Simulation summary

compound; symmetry; case; functional; result
W2SSe3; P3m1; -; rev-vdW-DF2; calculated band-gap energy 0.88 eV
MnCrF5; C2/c, no. 15; -; HSEsol; maximum site-projected spin moment 4.651 Bohr magnetons
SnTe2; P6_3mc, no. 186; -3% biaxial strain in the (0001) plane, other dimensions held; HSE06; calculated band-gap energy 0.00 eV
BaNi2Zn3; Cmcm; +1.12% shear strain between [001] and [010]; PBEsol; "electronic density of states near the Fermi level (within about 0.4 eV) 0.577 states/eV per atom; strain energy 0.314 meV/atom; shear stress σs 0.529 GPa"